| formula | theory | remark | nearest-neighbour distance to Ir at the saddle point for the most facile hop [Å] | adatom height at the transition state of the easiest hop, relative to the clean surface's outermost atom [Å] | Bader charge at the transition state for the most favourable hop [e] | absolute value of the Hirshfeld-projected spin moment on the adatom, easiest-hop TS [Bohr magnetons] |
|---|---|---|---|---|---|---|
| Mo/Ir(111) (single Mo adatom, 0.25 ML S) | r2SCAN+rVV10 | the added element's arrangement is assumed | 2.33 | 0.27 | 0.94 | 1.56 |